1. 37.4La2O3-47.3HfO2-15.3Al2O3 glass (mol%): r2SCAN+rVV10 (remark: a learned potential made the glass) average Born effective charge of Al 2.75 e, average Born effective charge of Hf 4.68 e, average Born effective charge of La 4.13 e, average Born effective charge of O -2.44 e
2. amorphous Ga62In38 oxide: r2SCAN+rVV10 (remark: a learned potential made the glass) average Born effective charge of Ga 2.95 e, average Born effective charge of In 3.26 e, average Born effective charge of O -2.05 e
3. amorphous Hf76Ti13Al11 oxide: r2SCAN+rVV10 (remark: a learned potential made the glass) average Born effective charge of Al 3.08 e, average Born effective charge of Hf 5.05 e, average Born effective charge of O -2.47 e, average Born effective charge of Ti 4.81 e
4. Hf0.59Al0.41O0.788N0.671 glass: r2SCAN+rVV10 (remark: a learned potential made the glass) average Born effective charge of Al 2.86 e, average Born effective charge of Hf 4.68 e, average Born effective charge of N -2.97 e, average Born effective charge of O -2.45 e
5. Ge36Se32Te32 glass: r2SCAN+rVV10 (remark: a learned potential made the glass) average Born effective charge of Ge 2.24 e, average Born effective charge of Se -1.65 e, average Born effective charge of Te -0.92 e
6. 56Ta2O5-30Nb2O5-14Bi2O3 glass (mol%): r2SCAN+rVV10 (remark: a learned potential made the glass) average Born effective charge of Bi 4.46 e, average Born effective charge of Nb 6.07 e, average Born effective charge of O -2.51 e, average Born effective charge of Ta 6.18 e
7. 48.5HfO2-21.2Ta2O5-30.3SiO2 glass (mol%): r2SCAN+rVV10 (remark: a learned potential made the glass) average Born effective charge of Hf 4.95 e, average Born effective charge of O -2.26 e, average Born effective charge of Si 3.70 e, average Born effective charge of Ta 5.71 e
8. amorphous Ge27Si5Se47Te21: r2SCAN+rVV10 (remark: a learned potential made the glass) average Born effective charge of Ge 2.25 e, average Born effective charge of Se -1.41 e, average Born effective charge of Si 2.39 e, average Born effective charge of Te -0.42 e
9. 90HfO2-10ZrO2 glass (mol%): r2SCAN+rVV10 (remark: a learned potential made the glass) average Born effective charge of Hf 5.02 e, average Born effective charge of O -2.52 e, average Born effective charge of Zr 5.21 e
10. 61.3TiO2-31.2SiO2-7.5Ta2O5 glass (mol%): r2SCAN+rVV10 (remark: a learned potential made the glass) average Born effective charge of O -2.27 e, average Born effective charge of Si 3.90 e, average Born effective charge of Ta 6.01 e, average Born effective charge of Ti 4.77 e
11. amorphous Si29In20Te51: r2SCAN+rVV10 (remark: a learned potential made the glass) average Born effective charge of In 2.54 e, average Born effective charge of Si 1.14 e, average Born effective charge of Te -1.64 e
12. 87ZrO2-13TiO2 glass (mol%): r2SCAN+rVV10 (remark: a learned potential made the glass) average Born effective charge of O -2.60 e, average Born effective charge of Ti 4.90 e, average Born effective charge of Zr 5.26 e
13. B0.34Y0.3Si0.19Al0.17O1.478N0.078 glass: r2SCAN+rVV10 (remark: a learned potential made the glass) average Born effective charge of Al 2.83 e, average Born effective charge of B 2.20 e, average Born effective charge of N -2.09 e, average Born effective charge of O -1.87 e, average Born effective charge of Si 3.18 e, average Born effective charge of Y 3.68 e
14. 62.4ZnO-23.7GeO2-7.5In2O3-6.5SnO2 glass (mol%): r2SCAN+rVV10 (remark: a learned potential made the glass) average Born effective charge of Ge 3.39 e, average Born effective charge of In 3.22 e, average Born effective charge of O -1.98 e, average Born effective charge of Sn 3.89 e, average Born effective charge of Zn 2.15 e
15. amorphous Zr65Ti22Ta13 oxide: r2SCAN+rVV10 (remark: a learned potential made the glass) average Born effective charge of O -2.61 e, average Born effective charge of Ta 6.23 e, average Born effective charge of Ti 4.95 e, average Born effective charge of Zr 5.34 e
16. 66.3SnO2-30.1MgO-3.6Ga2O3 glass (mol%): r2SCAN+rVV10 (remark: a learned potential made the glass) average Born effective charge of Ga 3.01 e, average Born effective charge of Mg 2.12 e, average Born effective charge of O -2.02 e, average Born effective charge of Sn 3.98 e
17. amorphous Ti46Nb32Ta22 oxide: r2SCAN+rVV10 (remark: a learned potential made the glass) average Born effective charge of Nb 6.40 e, average Born effective charge of O -2.61 e, average Born effective charge of Ta 6.74 e, average Born effective charge of Ti 5.26 e
18. SiO1.556N0.296 glass: r2SCAN+rVV10 (remark: a learned potential made the glass; the cells have voids) average Born effective charge of N -1.96 e, average Born effective charge of O -1.68 e, average Born effective charge of Si 3.20 e
19. 69.5ZrO2-15.8SiO2-5.3Al2O3-9.5TiO2 glass (mol%): r2SCAN+rVV10 (remark: a learned potential made the glass) average Born effective charge of Al 3.05 e, average Born effective charge of O -2.35 e, average Born effective charge of Si 3.61 e, average Born effective charge of Ti 4.47 e, average Born effective charge of Zr 5.05 e
20. 56.2SiO2-22.9GeO2-16.7TiO2-4.2B2O3 glass (mol%): r2SCAN+rVV10 (remark: a learned potential made the glass; the cells have voids) average Born effective charge of B 2.40 e, average Born effective charge of Ge 3.37 e, average Born effective charge of O -1.71 e, average Born effective charge of Si 3.36 e, average Born effective charge of Ti 3.92 e
21. amorphous Si58Al33Sr9 oxynitride with 50% N: r2SCAN+rVV10 (remark: a learned potential made the glass) average Born effective charge of Al 2.71 e, average Born effective charge of N -2.27 e, average Born effective charge of O -1.94 e, average Born effective charge of Si 3.13 e, average Born effective charge of Sr 2.53 e
22. 94.7HfO2-5.3Y2O3 glass (mol%): r2SCAN+rVV10 (remark: a learned potential made the glass) average Born effective charge of Hf 5.03 e, average Born effective charge of O -2.52 e, average Born effective charge of Y 3.99 e
23. 55.1Al2O3-31.8Li2O-13.1SiO2 glass (mol%): r2SCAN+rVV10 (remark: a learned potential made the glass) average Born effective charge of Al 2.59 e, average Born effective charge of Li 1.05 e, average Born effective charge of O -1.75 e, average Born effective charge of Si 3.02 e
24. Si72N5H23 glass (mass density 2.150 g cm⁻³): r2SCAN+rVV10 (remark: a learned potential made the glass) average Born effective charge of H -0.58 e, average Born effective charge of N -3.26 e, average Born effective charge of Si 0.41 e
25. Si0.84B0.16O0.608N0.875 glass: r2SCAN+rVV10 (remark: a learned potential made the glass) average Born effective charge of B 2.04 e, average Born effective charge of N -2.22 e, average Born effective charge of O -1.88 e, average Born effective charge of Si 3.29 e
26. 46.5SnO2-17In2O3-27.7SiO2-8.8Ga2O3 glass (mol%): r2SCAN+rVV10 (remark: a learned potential made the glass) average Born effective charge of Ga 3.02 e, average Born effective charge of In 3.31 e, average Born effective charge of O -1.95 e, average Born effective charge of Si 3.32 e, average Born effective charge of Sn 3.96 e
27. 53.8Ta2O5-46.2SiO2 glass (mol%): r2SCAN+rVV10 (remark: a learned potential made the glass) average Born effective charge of O -2.28 e, average Born effective charge of Si 3.92 e, average Born effective charge of Ta 5.99 e
28. Zr0.58Hf0.42O1.455N0.364 glass: r2SCAN+rVV10 (remark: a learned potential made the glass) average Born effective charge of Hf 4.97 e, average Born effective charge of N -3.31 e, average Born effective charge of O -2.65 e, average Born effective charge of Zr 5.10 e
29. amorphous Hf91Sc9 oxynitride with 29% N: r2SCAN+rVV10 (remark: a learned potential made the glass) average Born effective charge of Hf 4.88 e, average Born effective charge of N -3.23 e, average Born effective charge of O -2.63 e, average Born effective charge of Sc 3.84 e
30. amorphous Si25Te50Se25: r2SCAN+rVV10 (remark: a learned potential made the glass) average Born effective charge of Se -1.42 e, average Born effective charge of Si 2.16 e, average Born effective charge of Te -0.39 e
31. Ge34Se30Te26S10 glass: r2SCAN+rVV10 (remark: a learned potential made the glass) average Born effective charge of Ge 2.28 e, average Born effective charge of S -1.85 e, average Born effective charge of Se -1.50 e, average Born effective charge of Te -0.53 e
32. Ge23In5Te72 glass: r2SCAN+rVV10 (remark: a learned potential made the glass) average Born effective charge of Ge 2.10 e, average Born effective charge of In 2.99 e, average Born effective charge of Te -0.86 e